First-principles data

Zn$_2$SiO$_5$ (Imm2) by r2SCAN → volume 13.6 Å³/atom
La$_3$CuGa$_3$ (C2/m) by r2SCAN → plasma frequency 1.87 eV, rms Fermi velocity 2.53 ×10⁵ m/s, resistivity times mean free path 38.9 ×10⁻¹⁶ Ω m², lowest plasma frequency 1.41 eV, highest plasma frequency 2.17 eV, resistivity times mean free path along best axis 29.0 ×10⁻¹⁶ Ω m²
Rb$_6$AuBr$_3$Cl$_2$ (C2/m) by r2SCAN+rVV10 → electron density of states mass 1.7 m_e, effective density of conduction states at 300 K 5.6e+19 per cm³, distance to the next conduction band 0.30 eV, hole mass 4.3 m_e, hole density of states mass 7.4 m_e, effective density of valence states at 300 K 5.1e+20 per cm³
Ba$_4$SnAt$_4$ (C2/m) by r2SCAN+rVV10 → mean Bader basin volume (Ba) 32.0 Å³, mean Bader basin volume (Sn) 63.6 Å³, mean Bader basin volume (At) 63.7 Å³